Computed values

α-cristobalite SiO2(101) with 4.9 single Si-OH groups per nm², reaction O-Ta(NMe2)4* + H → O-Ta(NMe2)3* + HNMe2 (ligand's removal by a hydrogen atom; following O-H* + Ta(NMe2)5 → O-Ta(NMe2)4* + HNMe2; the grafted Ta is bonded to one O of the surface), 1.63 nm² cell / HSE06-D3(BJ)//r2SCAN+rVV10 (remark: not checked against measurements; an electron probably moves on adsorption; the surface has already gained unpaired spins) / adsorption energy before reaction (negative if bound): -0.65 eV
(111) surface of silicon with every outermost atom terminated by a single hydrogen atom, etch step (*Si)GeCl3 + HCl(g) → *SiH + GeCl4(g) (HCl breaking the last Ge-Si back bond), 1.15 nm² cell / RPBE//r2SCAN+rVV10 (remark: not checked against measurements) / adsorption energy before reaction (negative if bound): 0.04 eV / reaction energy (from the separated reactants to the separated products): -0.32 eV / reaction energy (from the separated reactants to the adsorbed products, before desorption): -0.15 eV / desorption energy of the gaseous product: -0.17 eV
clean silicon (001) surface with a 2×1 reconstruction, reaction NH3(g) → NH2* + H* (dissociative adsorption; NH2 goes to the Si atom and H to the Ge atom) at neighbouring atoms of two dimers in one row (bare Si and bare Ge), 2.36 nm² cell / rev-vdW-DF2//r2SCAN+rVV10 (remark: not checked against measurements; the adsorbed state is at another site) / adsorption energy before reaction (negative if bound): -1.49 eV
otherwise H-passivated Ge(001)-2×1 surface, reaction SiH2Cl2(g) → SiHCl2* + H* (dissociative adsorption) at the two atoms of one dimer (bare Ge and bare Ge), 2.56 nm² cell / RPBE//r2SCAN+rVV10 (remark: not checked against measurements) / adsorption energy before reaction (negative if bound): 0.22 eV / reaction energy (from the separated reactants to the product): -0.87 eV
hydroxylated monoclinic ZrO2(-111), with 2.3 terminal OH, 2.3 bridging OH and 2.3 H2O per nm², reaction O-H* + GaMe3 → O-GaMe2* + CH4 (first ligand exchange), 1.33 nm² cell / RPBE//r2SCAN+rVV10 (remark: not checked against measurements; other bonds change too) / adsorption energy before reaction (negative if bound): 0.27 eV
β-Si3N4(0001) with 6.0 NH2 and 6.0 NH per nm², etch step (*N)2(*NH)Si(NH2) + H2O(g) → (*N)2Si(NH2)(OH)···*NH2 (H2O adding across the Si-N back bond (to *NH)), 1.50 nm² cell / RPBE//r2SCAN+rVV10 (remark: not checked against measurements) / adsorption energy before reaction (negative if bound): -0.13 eV / reaction energy (from the separated reactants to the product): 1.69 eV